Calculated properties

When CaMn4Al8 in I4/mmm is calculated with hybrid DFT (HSE06) (remark: not the ground state; doubtful), the density of states N(E) averaged over approximately EF ± 0.4 eV is 0.369 states/eV per atom.
We ran DFT (PBEsol) on Li substituting for Zn (6-fold site) in TaZn2 in P63/mmc (1 in 24) and found that its density of states N(E) averaged over approximately EF ± 0.4 eV is 0.678 states/eV per atom.
We ran DFT (LDA) on Hf8C2N3 in No. 12 and found that its density of states N(E) averaged over approximately EF ± 0.4 eV is 0.443 states/eV per atom.
We ran DFT (PBEsol) on substitutional cerium in W (1 in 32) and found that its density of states N(E) averaged over approximately EF ± 0.4 eV is 0.515 states/eV per atom.
When rock-salt TiC in No. 225 is calculated with DFT (PBEsol), the density of states N(E) averaged over approximately EF ± 0.4 eV is 0.162 states/eV per atom.
When Zn substituting for Sc in rock-salt ScSe in Fm-3m (1 in 16) is calculated with vdW-DF-cx, the density of states N(E) averaged over approximately EF ± 0.4 eV is 0.593 states/eV per atom.
We ran hybrid DFT (HSE06) on a zirconium dopant on a neptunium site in NpAl3 in No. 221 (1 in 8) (remark: not the ground state) and found that its density of states N(E) averaged over approximately EF ± 0.4 eV is 0.560 states/eV per atom, its spin polarisation near the Fermi level is 42.67 %, its total magnetization of the cell is 26.65 Bohr magnetons and its maximum local spin moment is 3.502 Bohr magnetons.
We ran DFT (r2SCAN) on neutral hydrogen in an interstitial position in GeCr2VSe6 in No. 146 (40-atom cell) and found that its density of states N(E) averaged over approximately EF ± 0.4 eV is 0.320 states/eV per atom, its spin polarisation near the Fermi level is 32.96 % and its total magnetization of the cell is 29.82 Bohr magnetons.